| formula | system | theory | remark | distance between cation planes 1 and 2, counting inward from the surface (average of top and bottom faces) [Å] | distance between cation planes 2 and 3, counting inward from the surface (average of top and bottom faces) [Å] | distance between cation planes 3 and 4, counting inward from the surface (average of top and bottom faces) [Å] |
|---|---|---|---|---|---|---|
| freestanding Hf0.5Zr0.5O2 membrane with (110) faces and 6 cation layers, derived from the tetragonal P42/nmc polymorph | indexed on a 3.6 × 3.6 × 5.2 Å cell, Hf and Zr in alternate planes, at +3% biaxial strain, bare, held to its symmetry | r2SCAN+rVV10 | not checked against measurements; keeps its phase only while its symmetry is held | 2.546 | 2.530 | 2.514 |